With LAK on r2SCAN geometries, we obtain for a Ga atom (bonded to 5 O at 1.84 to 2.11 Å) in amorphous Ga-Zn-O with Ga:Zn = 1:5 (defect-free, quenched sample 3) (remark: such values missed their lab check; a learned potential made the glass) a gallium-71 quadrupolar coupling C_Q of 8.3 MHz.
Calculations on a defect pair of a Ta dopant on a Hf site and a Mg dopant on a Hf site in ordered Hf0.5Zr0.5O2 (space group Pc) (polar orthorhombic phase, Hf and Zr in alternate (001) planes, charge -2, spin 1/2, about C1 symmetry, nucleus: Zr with 7 O at 2.04 to 2.27 Å, 3.41 Å from the atom with the most spin) with DD-PBE0 on HSE06 geometries yield a spin density integrated over the atom's Voronoi cell of 0.013 electrons.
With r2SCAN+rVV10, we obtain for the band of the antisymmetric C-H stretch of CH3 bonded to N (mixed with the antisymmetric C-H stretch of CH3 bonded to C; the higher in wavenumber of 2 such; 2 modes per cell) at the reacting site after the step N-H* + Mo(NtBu)2(NMe2)2 → N-Mo(NtBu)2(NMe2)* + HNMe2 on β-Si3N4(0001) (NH2: 6.0 nm⁻², NH: 6.0 nm⁻²) (1.5 nm² cell) (remark: such values missed their lab check in r2SCAN+rVV10; the product may have lower forms) a harmonic wavenumber of the lowest mode in the band of 3074 1/cm and a harmonic wave number of the uppermost mode in the band of 3104 1/cm.
Calculations on the aqueous equilibrium [Sn(C2HO4)(H2O)3]⁺ ⇌ [Sn(C2O4)(H2O)2] + H2O + H⁺ (ligand, in any protonation state: oxalate) with ωB97M-V/SMD//B3LYP-D4 with 12 explicit outer waters (remark: this method missed its lab check; the method's mean absolute error on like measurements is 1.6 log units) yield an acid dissociation constant (pKa) at 25 °C of -1.0 and a ΔrG° at 25 °C of -5.8 kJ mol⁻¹.